Calculated properties

Formula  Symmetry  Case  Functional  Remark  Result  measured
indium(II) telluride  No. 160  -  PBE+D3(BJ)  -  E_form -0.27 eV/atom  InTe (I4/mcm): formation enthalpy = -17.2 kcal/mol, or -0.373 eV/atom (298 K)
SnTiS₂Se₂  No. 156  neutral V_Se (site 1 of 2), 24-atom host supercell  rev-vdW-DF2  doubtful  D(E) averaged from about 0.4 eV below to about 0.4 eV above E_F 0.358 states/eV per atom  -